Crystal & Space group & System & Method & Result \\
\hline
ordered Hf$_{0.8}$Ti$_{0.2}$C & C2/m & Mn substituting for Hf (site 2 of 2), 1 in 12 & DFT-PBEsol & substitution energy 3.59 eV \\
Cs3CuO & P63/mmc & N substituting for O, 1 in 6 & DFT-HSE06 & calculated widest gap in the density of states around E$_{F}$ 1.800 eV; calculated electronic gap between occupied and empty levels 1.800 eV; maximum site-projected spin moment 0.625 μB \\
(11-20)-oriented ordered Ga$_{0.75}$Al$_{0.25}$N surface & P3m1 & 6.3 Å film & DFT-PBEsol & ionization potential (IP) 5.92 eV \\
SrAl$_{2}$Si$_{2}$ & - & (11-20) surface slab, about 8 Å thick (on the ordered crystal's own axes) & DFT-PBE & E$_{vac}$ − E$_{CBM}$ 3.23 eV \\